Computed values

[RPBE] TaNbC2 in P-6m2, (11-20) surface, 7.6 Å film: electron work function = 3.33 eV